First-principles data

Calculations on monoclinic Zn3SeS2 (Cc) with G0W0 from r2SCAN (with r2SCAN's spin-orbit coupling added) yield a calculated Eg^dir (G0W0+SOC) of 3.32 eV and a calculated difference between the direct and fundamental band gaps (G0W0+SOC) of 0.00 eV. With G0W0 from r2SCAN (with r2SCAN's spin-orbit coupling added), we obtain for monoclinic Cd3Te2S (Cc) a calculated Eg^dir (G0W0+SOC) of 1.52 eV and a calculated difference between the direct and fundamental band gaps (G0W0+SOC) of 0.00 eV. Calculations on orthorhombic RbSn3As3 (Pnma) with G0W0 from r2SCAN (with r2SCAN's spin-orbit coupling added) yield a calculated Eg^dir (G0W0+SOC) of 1.29 eV and a calculated difference between the direct and fundamental band gaps (G0W0+SOC) of 0.18 eV. With G0W0 from r2SCAN (with r2SCAN's spin-orbit coupling added), we obtain for tetragonal ordered Mg0.5Hg0.25Cd0.25S (I-42m) a calculated Eg^dir (G0W0+SOC) of 3.06 eV and a calculated difference between the direct and fundamental band gaps (G0W0+SOC) of 0.00 eV. With G0W0 from r2SCAN (with r2SCAN's spin-orbit coupling added), we obtain for Mg2GaSbN4 (Pc) a calculated Eg^dir (G0W0+SOC) of 3.26 eV and a calculated difference between the direct and fundamental band gaps (G0W0+SOC) of 0.00 eV. With G0W0 from r2SCAN (with r2SCAN's spin-orbit coupling added), we obtain for rhombohedral ordered Cd0.5Zn0.5Se0.5S0.5 (R3m) a calculated Eg^dir (G0W0+SOC) of 1.83 eV and a calculated difference between the direct and fundamental band gaps (G0W0+SOC) of 0.00 eV. With G0W0 from r2SCAN (with r2SCAN's spin-orbit coupling added), we obtain for monoclinic ZnSn3Nb2O9 (Cm) a calculated Eg^dir (G0W0+SOC) of 3.73 eV and a calculated difference between the direct and fundamental band gaps (G0W0+SOC) of 0.69 eV. With G0W0 from r2SCAN (with r2SCAN's spin-orbit coupling added), we obtain for Y3In5O12 (Ia-3d) a calculated Eg^dir (G0W0+SOC) of 3.89 eV and a calculated difference between the direct and fundamental band gaps (G0W0+SOC) of 0.00 eV. With G0W0 from r2SCAN (with r2SCAN's spin-orbit coupling added), we obtain for rhombohedral In3PTe3 (R3m) a calculated Eg^dir (G0W0+SOC) of 1.56 eV and a calculated difference between the direct and fundamental band gaps (G0W0+SOC) of 0.00 eV. Calculations on tetragonal Ga2GeSe (I-42d) with G0W0 from r2SCAN (with r2SCAN's spin-orbit coupling added) yield a calculated Eg^dir (G0W0+SOC) of 1.05 eV and a calculated difference between the direct and fundamental band gaps (G0W0+SOC) of 0.00 eV. Calculations on tetragonal AlAsO4 (I-4) with G0W0 from r2SCAN (with r2SCAN's spin-orbit coupling added) yield a calculated Eg^dir (G0W0+SOC) of 8.57 eV and a calculated difference between the direct and fundamental band gaps (G0W0+SOC) of 0.00 eV. Calculations on wurtzite MgS (P63mc) with G0W0 from r2SCAN yield a calculated Eg^dir (G0W0+SOC) of 5.56 eV and a calculated difference between the direct and fundamental band gaps (G0W0+SOC) of 0.00 eV. With G0W0 from r2SCAN (with r2SCAN's spin-orbit coupling added), we obtain for monoclinic Mg2ZnTe3 (Cc) a calculated Eg^dir (G0W0+SOC) of 3.21 eV and a calculated difference between the direct and fundamental band gaps (G0W0+SOC) of 0.00 eV. Calculations on rhombohedral AlGeTe (R-3m) with G0W0 from r2SCAN (with r2SCAN's spin-orbit coupling added) yield a calculated Eg^dir (G0W0+SOC) of 1.32 eV and a calculated difference between the direct and fundamental band gaps (G0W0+SOC) of 0.00 eV. With G0W0 from r2SCAN (with r2SCAN's spin-orbit coupling added), we obtain for α-SrTa2O6 a calculated Eg^dir (G0W0+SOC) of 5.25 eV and a calculated difference between the direct and fundamental band gaps (G0W0+SOC) of 0.00 eV. With G0W0 from r2SCAN (with r2SCAN's spin-orbit coupling added), we obtain for monoclinic LaAsO3 (P21/m) a calculated Eg^dir (G0W0+SOC) of 4.87 eV and a calculated difference between the direct and fundamental band gaps (G0W0+SOC) of 0.01 eV. With G0W0 from r2SCAN (with r2SCAN's spin-orbit coupling added), we obtain for orthorhombic Sr2ZnS3 (Pnma) a calculated Eg^dir (G0W0+SOC) of 4.08 eV and a calculated difference between the direct and fundamental band gaps (G0W0+SOC) of 0.00 eV. With G0W0 from r2SCAN (with r2SCAN's spin-orbit coupling added), we obtain for cubic ordered Mg0.75Cd0.25Se (P-43m) a calculated Eg^dir (G0W0+SOC) of 3.67 eV and a calculated difference between the direct and fundamental band gaps (G0W0+SOC) of 0.00 eV. With G0W0 from r2SCAN, we obtain for monoclinic Ca2VN3 (C2/c) a calculated Eg^dir (G0W0+SOC) of 3.01 eV and a calculated difference between the direct and fundamental band gaps (G0W0+SOC) of 0.08 eV. Calculations on Na3Cd2Cl7 (Cmc21) with G0W0 from r2SCAN (with r2SCAN's spin-orbit coupling added) yield a calculated Eg^dir (G0W0+SOC) of 5.83 eV and a calculated difference between the direct and fundamental band gaps (G0W0+SOC) of 0.00 eV. With G0W0 from r2SCAN (with r2SCAN's spin-orbit coupling added), we obtain for lanarkite-type Pb2MoO5 a calculated Eg^dir (G0W0+SOC) of 4.72 eV and a calculated difference between the direct and fundamental band gaps (G0W0+SOC) of 0.20 eV. Calculations on langasite-type Sr3Ga3NbSi2O14 with G0W0 from r2SCAN (with r2SCAN's spin-orbit coupling added) yield a calculated Eg^dir (G0W0+SOC) of 6.28 eV and a calculated difference between the direct and fundamental band gaps (G0W0+SOC) of 0.06 eV. With G0W0 from r2SCAN (with r2SCAN's spin-orbit coupling added), we obtain for orthorhombic Sr5Sn2As6 (Pbam) a calculated Eg^dir (G0W0+SOC) of 0.90 eV and a calculated difference between the direct and fundamental band gaps (G0W0+SOC) of 0.02 eV. With G0W0 from r2SCAN, we obtain for rhombohedral Li4CaP2 (R-3m) a calculated Eg^dir (G0W0+SOC) of 3.21 eV and a calculated difference between the direct and fundamental band gaps (G0W0+SOC) of 0.94 eV. With G0W0 from r2SCAN (with r2SCAN's spin-orbit coupling added), we obtain for orthorhombic MgBe2Te3 (Cmc21) a calculated Eg^dir (G0W0+SOC) of 3.70 eV and a calculated difference between the direct and fundamental band gaps (G0W0+SOC) of 0.19 eV. With G0W0 from r2SCAN (with r2SCAN's spin-orbit coupling added), we obtain for orthorhombic SrLu2Se4 (Pnma) a calculated Eg^dir (G0W0+SOC) of 2.72 eV and a calculated difference between the direct and fundamental band gaps (G0W0+SOC) of 0.00 eV. Calculations on AuIrSe4 (P2/m) with G0W0 from r2SCAN (with r2SCAN's spin-orbit coupling added) yield a calculated Eg^dir (G0W0+SOC) of 1.17 eV and a calculated difference between the direct and fundamental band gaps (G0W0+SOC) of 0.50 eV. Calculations on rhombohedral LiTaTeO6 (R3) with G0W0 from r2SCAN (with r2SCAN's spin-orbit coupling added) yield a calculated Eg^dir (G0W0+SOC) of 5.13 eV and a calculated difference between the direct and fundamental band gaps (G0W0+SOC) of 0.29 eV. With G0W0 from r2SCAN (with r2SCAN's spin-orbit coupling added), we obtain for orthorhombic ZnGeN2 a calculated Eg^dir (G0W0+SOC) of 3.45 eV and a calculated difference between the direct and fundamental band gaps (G0W0+SOC) of 0.00 eV. With G0W0 from r2SCAN (with r2SCAN's spin-orbit coupling added), we obtain for orthorhombic Ag2GeO3 (P212121) a calculated Eg^dir (G0W0+SOC) of 1.65 eV and a calculated difference between the direct and fundamental band gaps (G0W0+SOC) of 0.07 eV. Calculations on γ-InSe (R3m) with G0W0 from r2SCAN (with r2SCAN's spin-orbit coupling added) yield a calculated Eg^dir (G0W0+SOC) of 1.42 eV and a calculated difference between the direct and fundamental band gaps (G0W0+SOC) of 0.00 eV. Calculations on rhombohedral BaZr(BO3)2 (R-3c) with G0W0 from r2SCAN (with r2SCAN's spin-orbit coupling added) yield a calculated Eg^dir (G0W0+SOC) of 7.15 eV and a calculated difference between the direct and fundamental band gaps (G0W0+SOC) of 0.00 eV.